| Formula | Space group | Case | Functional | Result |
|---|---|---|---|---|
| PtZrTiS6 | - | sheet, +0.75% biaxial strain in its plane | PBE+SOC | electron affinity 5.29 eV |
| TiTaNbC3 | P3m1 | - | MACE-MPA-0 (machine-learned potential) | volume 10.9 Å³/atom |
| GeSi2N4 | Pm | - | DFT (PBEsol) | hole mass (harmonic mean over directions) 1.159 m_e |
| Al3B4N6P | Imm2 | +2% biaxial strain in the (100) plane | MACE-MPA-0 (machine-learned potential) | energy relative to the unstrained cell 10.58 meV/atom; mean in-plane stress, positive in tension 9.583 GPa |